Crystal, Case, Method, Remark, Result
β-Si3N4 (0001) with surface densities of 6.0 nm⁻² for NH2 and 6.0 nm⁻² for NH, "surface N atom (bonded to 2 H and Si, and to Ga of the adsorbate; donating an H bond to N; level with the adsorbate-free surface's top heavy atom) beside intact adsorbed GaEt3, areal coverage of 0.67 per square nanometer", r²SCAN ΔSCF on r²SCAN+rVV10 geometries, "its lab check passed, but had no case like this", "N 1s XPS binding energy referred to the vacuum level of the surface before adsorption and calibrated to a single measured peak 402.49 eV; XPS chemical shift of N 1s from the substrate component 2.07 eV; N 1s CLS in the initial-state approximation, relative to the substrate peak 1.49 eV; ΔBE_final(N 1s) vs. substrate peak 0.58 eV"
α-cristobalite SiO2(101) slab with single (Q3) silanols at a coverage of 4.9 nm⁻², "N atom (in a molecule with no bond to the surface; bonded to H, C and N; donating an H bond to O) of intact adsorbed 1,2,4-triazole, areal coverage of 0.61 per square nanometer", PBEsol ΔSCF on r²SCAN+rVV10 geometries, "its lab check passed, but had no case like this", N 1s XPS binding energy referred to the vacuum level of the surface before adsorption and calibrated to a single measured peak 407.59 eV